Task: estimate the PBEsol on HSE06 geometries result for W on Hf's site next to interstitial H in monoclinic HfO2 in P21/c (charge -1, spin 1, about C1 symmetry, nucleus: O with 2 Hf at 2.04 to 2.06 Å and 1 W at 2.18 Å, 2.18 Å from the atom with the most spin).
Answer: ¹⁷O A_iso -2.95 MHz, ¹⁷O anisotropic hfi parameter (A∥ − a)/2 -1.39 MHz and Voronoi spin population of the atom 0.035 electrons

Task: estimate the PBEsol on HSE06 geometries result for substitutional Os on the Ga site in beta-gallia (charge +2, spin 3/2, on the Ga site with 6 O at a mean 2.00 Å, about Cs symmetry, nucleus: O with 2 Ga at 1.89 Å and 1 Os at 1.94 Å, 1.94 Å from the atom with the most spin).
Answer: ¹⁷O A_iso -1.99 MHz, ¹⁷O anisotropic hfi parameter (A∥ − a)/2 -5.67 MHz, ¹⁷O quadrupole coupling constant 5.58 MHz and Voronoi spin population of the atom 0.170 electrons

Q: What does PBEsol on HSE06 geometries give for Mg on Al's site next to Mg on Al's site in α-Al2O3 in R-3c (charge 0, spin 1, about Ci symmetry, nucleus: O with 3 Al at 1.82 to 1.94 Å and 1 Mg at 1.94 Å, 2.86 Å from the atom with the most spin, mean of 2 alike)?
A: The ¹⁷O A_iso is -0.22 MHz, the ¹⁷O anisotropic hfi parameter (A∥ − a)/2 is -3.29 MHz, the ¹⁷O quadrupole coupling constant is 2.51 MHz and the Voronoi spin population of the atom is 0.042 electrons.

Task: estimate the DD-PBE0 on HSE06 geometries result for substitutional F on the O site next to substitutional Sc on the Hf site in ordered Hf0.5Zr0.5O2 in Pc (polar orthorhombic phase, Hf and Zr in alternate (001) planes, charge +1, spin 1/2, on the O site with 2 Hf and 1 Zr at a mean 2.11 Å, about C1 symmetry, nucleus: O with 2 Zr at 2.03 to 2.27 Å and 1 Hf at 2.12 Å, 2.56 Å from the atom with the most spin) (remark: a lower, rearranged state exists).
Answer: ¹⁷O A_iso -14.0 MHz, ¹⁷O anisotropic hfi parameter (A∥ − a)/2 -18.2 MHz, ¹⁷O quadrupole coupling constant 2.09 MHz and Voronoi spin population of the atom 0.107 electrons

Q: What does PBEsol on HSE06 geometries give for Tc on Zr's site in monoclinic ZrO2 in P21/c (charge +2, spin 1/2, about C1 symmetry, nucleus: O with 1 Tc at 1.97 Å and 3 Zr at 2.23 to 2.38 Å, 1.97 Å from the atom with the most spin)?
A: The ¹⁷O A_iso is -0.15 MHz, the ¹⁷O anisotropic hfi parameter (A∥ − a)/2 is -5.97 MHz, the ¹⁷O quadrupole coupling constant is -4.21 MHz and the Voronoi spin population of the atom is 0.031 electrons.